DFT results

monoclinic gallium sesquioxide, vacancy–N defect pair (V_Ga–N_O), charge -1, spin 1/2, on the Ga site with 4 O at a mean 1.84 Å and the O site with 3 Ga at a mean 1.87 Å, about C1 symmetry, nucleus: Ga with 5 O at 1.92 to 2.01 Å and 1 N at 2.12 Å, part of the defect, 2.12 Å from the atom with the most spin / PBEsol on HSE06 geometries (remark: this charge is never the stable one; the isotropic part lacks core polarization) / isotropic ⁶⁹Ga hyperfine coupling a: -46.3 MHz / axial ⁶⁹Ga hyperfine coupling b (A∥ = a + 2b): -0.33 MHz
non-crystalline In2O3, O atom (bonded to 3 In at 2.02 to 2.42 Å), pristine structure from quench run 2 / r²SCAN with semicore states (remark: such values missed their lab check; a learned potential made the glass) / quadrupole coupling C_Q of ¹⁷O: 4.96 MHz